Computed values

With r2SCAN meta-GGA, we obtain for Mg/W co-doped zinc-blende GaN (12.5% Mg and 4.17% W, as fractions of cation sites) (0 GPa, Ga40Mg6W2N48 quasirandom supercell, single configuration) (remark: not checked against measurements) a total energy relative to the wurtzite structure of 18.1 meV per formula unit. With DFT-LDA, we obtain for rock salt-type ZnS:Mg (33.3% of cations) (0 GPa, Zn32Mg16S48 quasirandom supercell, single configuration) (remark: the same calculation in r2SCAN+rVV10 missed its lab check) a total energy relative to the wurtzite structure of 308.7 meV per formula unit. Calculations on Mg/Ge co-doped zinc-blende AlN (4.17% Mg and 4.17% Ge, as fractions of cation sites) (0 GPa, Al44Mg2Ge2N48 quasirandom supercell, single configuration) with DFT (PBEsol) (remark: not checked against measurements) yield a total energy relative to the wurtzite structure of 52.1 meV per formula unit. With r2SCAN+rVV10, we obtain for rock salt ZnO with Si on 2.08% of the cation sites and compensating vacancies on 2.08% of the cation sites (stress-free, one quasi-random Zn46SiO48 cell) (remark: this method missed its lab check) a total energy relative to the wurtzite structure of 124.0 meV per formula unit. With r2SCAN+rVV10, we obtain for Hf-substituted ZnO in the zinc blende structure, 2.08% of cation sites, charge-balanced by empty cation sites (2.08% of cation sites) (0 GPa, Zn46HfO48 quasirandom supercell, single configuration) (remark: not checked against measurements) a total energy relative to the wurtzite structure of 26.0 meV per formula unit. With r2SCAN meta-GGA, we obtain for layered hexagonal GaN alloyed with Li and Ta (12.5% and 12.5% of the cation sublattice, respectively), flat layers imposed (0 GPa, Ga36Li6Ta6N48 quasirandom supercell, single configuration) (remark: not checked against measurements) a total energy relative to the wurtzite structure of 204.3 meV per formula unit. Calculations on (Mg, Ta)-codoped GaN in the rocksalt structure (4.17% and 2.08% of cation sites, respectively) (0 GPa, Ga45Mg2TaN48 quasirandom supercell, single configuration) with HSE06 on r2SCAN+rVV10 geometries (remark: the same calculation in r2SCAN+rVV10 missed its lab check) yield a total energy relative to the wurtzite structure of 853.1 meV per formula unit. With r2SCAN+rVV10, we obtain for layered hexagonal AlN alloyed with Li and Si (8.33% and 16.7% of the cation sublattice, respectively), flat layers imposed (0 GPa, Al36Si8Li4N48 quasirandom supercell, single configuration) (remark: not checked against measurements) a total energy relative to the wurtzite structure of 257.8 meV per formula unit.